According to r2SCAN, Li5ZnNbN4 (Pmmn) has a ρ_calc of 3.69 g/cm3, an energy above the convex hull of competing phases of -47 meV per atom and a cohesion energy of 4.02 eV per atom. At the r2SCAN+rVV10 level, Nb3S4 (Pnnm) shows a ρ_calc of 5.52 g/cm3, an energy above the convex hull of competing phases of 35 meV per atom, a cohesion energy of 5.94 eV per atom and a DOS at E_F of 0.34 per eV per atom. According to r2SCAN+rVV10, Na2TiS3 (C2/m) has a ρ_calc of 2.74 g/cm3, an energy above the convex hull of competing phases of -45 meV per atom and a cohesion energy of 4.25 eV per atom. According to r2SCAN+rVV10, Ac3AuSiSe7 (P63) has a ρ_calc of 7.32 g/cm3, an energy above the convex hull of competing phases of -43 meV per atom and a cohesion energy of 4.96 eV per atom. At the r2SCAN level, LiNbCu2 (I-4) shows a ρ_calc of 6.51 g/cm3, an energy above the convex hull of competing phases of 156 meV per atom, a cohesion energy of 3.82 eV per atom and a DOS at E_F of 0.52 per eV per atom. According to r2SCAN, Rb2Hf2O5 (C2/m) has a ρ_calc of 5.88 g/cm3, an energy above the convex hull of competing phases of 67 meV per atom and a cohesion energy of 6.17 eV per atom. According to r2SCAN, Ta2RuAu (P4/mmm) has a ρ_calc of 16.49 g/cm3, an energy above the convex hull of competing phases of 124 meV per atom, a cohesion energy of 6.57 eV per atom and a DOS at E_F of 0.95 per eV per atom. At the r2SCAN level, Sc8Mg4Hf4As15Te (P4mm) shows a ρ_calc of 6.05 g/cm3, an energy above the convex hull of competing phases of 54 meV per atom, a cohesion energy of 4.67 eV per atom and a DOS at E_F of 0.14 per eV per atom. According to r2SCAN+U, Pb2ThO4 (I4/mmm) has a ρ_calc of 9.16 g/cm3 and an energy above the convex hull of competing phases of 11 meV per atom. According to r2SCAN+rVV10, Ag3SbSe4 (I-42m) has a ρ_calc of 5.82 g/cm3, an energy above the convex hull of competing phases of 52 meV per atom, a cohesion energy of 3.01 eV per atom and a DOS at E_F of 0.00 per eV per atom. According to r2SCAN+U, CsCe12O24 (P2/m) has a ρ_calc of 6.43 g/cm3, an energy above the convex hull of competing phases of 25 meV per atom and a DOS at E_F of 0.30 per eV per atom. According to r2SCAN, BaNiO2 (Pnma) has a ρ_calc of 6.07 g/cm3, an energy above the convex hull of competing phases of -77 meV per atom and a cohesion energy of 5.15 eV per atom. According to r2SCAN, Ba3GeO4 (R3m) has a ρ_calc of 5.81 g/cm3, an energy above the convex hull of competing phases of 56 meV per atom and a cohesion energy of 5.20 eV per atom. At the r2SCAN+rVV10 level, olivine-type Mg2SiS4 shows a ρ_calc of 2.46 g/cm3, an energy above the convex hull of competing phases of -46 meV per atom and a cohesion energy of 4.30 eV per atom. According to r2SCAN, PdAg4Au7 (P2/m) has a ρ_calc of 15.44 g/cm3, an energy above the convex hull of competing phases of 10 meV per atom, a cohesion energy of 3.37 eV per atom and a DOS at E_F of 0.28 per eV per atom. According to r2SCAN, Sr3BiVO8 (R3m) has a ρ_calc of 5.35 g/cm3 and a cohesion energy of 5.17 eV per atom.